First-principles data

[HSE06] zinc-blende AlP (F-43m), +1% biaxial strain in the (001) plane: theoretical Eg = 2.24 eV [expt.: unstrained AlP (zincblende, F-43m): band gap 2.45 eV (298 K, indirect)]
[r²SCAN] WC-type SZr: theoretical Eg = 0.00 eV [expt.: SZr (NaCl type, Fm-3m): band gap 0 eV (a metal, no gap)]
[HSE06] Cl3FNa4 (Pm-3m, No. 221): theoretical Eg = 6.74 eV
[HSE06@PBE] mercury aluminum selenide (HgAl2Se4) (I-4, No. 82), lattice parameters set to HgAl2S4 values: theoretical Eg = 2.59 eV
[GW (G0W0 from PBE)] GaAlAs2 (P3m1), at 2 GPa: theoretical Eg = 1.65 eV
[PBEsol] tantalum niobium nitride (Ta2NbN3) (R32, No. 155), (0001) plane strained biaxially by +3.6%: theoretical Eg = 0.00 eV
[HSE06@PBE] BLiO4Si (I-4, No. 82): theoretical Eg = 8.48 eV
[r²SCAN] ordered Al0.25Ga0.75P (P-43m, No. 215): theoretical Eg = 1.90 eV